Calculated properties

Within HSE, Pt3Co4Nb2 (P-3m1) is found to have a net spin moment of 0.83 Bohr magnetons per atom.
Ta8Ru3Cu5 (P4mm) was studied in GGA-PBEsol, where its elastic stiffness c33 equals 292.0 GPa, its elastic stiffness c44 equals 107.7 GPa, its Poisson's ratio νH in the Hill approximation equals 0.341, its polycrystalline longitudinal elastic wave velocity vl equals 4.825 km s⁻¹, its transverse elastic wave velocity in the polycrystal equals 2.370 km s⁻¹ and its Debye characteristic temperature from elastic data equals 321.0 K.
Within GGA-PBEsol, ZnWO2 (R-3m) is found to have a D(E) averaged from about 0.2 eV below to about 0.2 eV above EF of 0.426 states/eV per atom and a Fermi velocity averaged over the Fermi surface of 5.746 10⁵ m/s.
Within r²SCAN, Bi4Cu3Mg3 (P-43m) is found to have a mass density of 6.907 g cm⁻³, a ⟨dNN⟩ of 2.752 Å, a unit-cell parameter a of 6.418 Å and an average distance from the Bi site to its 6 nearest neighbors of 2.804 Å.
Within r²SCAN, fcc tungsten is found to have a D(E) averaged from about 0.2 eV below to about 0.2 eV above EF of 1.248 states/eV per atom and a Fermi velocity averaged over the Fermi surface of 4.764 10⁵ m/s.
Within WC, cadmium telluride (P63/mmc) (under 4 GPa) is found to have a Fermi velocity averaged over the Fermi surface of 3.108 10⁵ m/s.
Within GGA-PBEsol, CdTi4C3 (P63/mmc) is found to have a D(E) averaged from about 0.4 eV below to about 0.4 eV above EF of 0.401 states/eV per atom.
Within RS-DDH, AlAsSiS (P3m1) (biaxially strained by +0.5% in the (0001) plane) is found to have a calculated direct band gap of 2.745 eV and a median optical transition energy E_med of 5.644 eV.
Within HSE, Cu2AgCo9 (P-1) (biaxially strained by -1.5% in the (001) plane) is found to have a D(E) averaged from about 0.4 eV below to about 0.4 eV above EF of 0.295 states/eV per atom, a spin polarization P close to the Fermi level of -28.51 %, a highest spin moment of any atom of 2.207 Bohr magnetons, a total energy per atom referenced to zero strain of 3.305 meV per atom and an average in-plane stress (tensile positive) of -2.753 GPa.
ScCsH2P2O8 (P21/c) (uniaxial strain ε = +4.5% along [100]) was studied in r²SCAN (remark: doubtful: two programs disagree under PBEsol), where its me* equals 3.71 m₀.
In2CS (I-42d) (uniaxial strain ε = +3% along [110]) was studied in HSE, where its calculated band gap equals 1.43 eV.
Within r²SCAN+rVV10, SnV2S4Se2 (P3m1) is found to have a net spin moment of 0.23 Bohr magnetons per atom.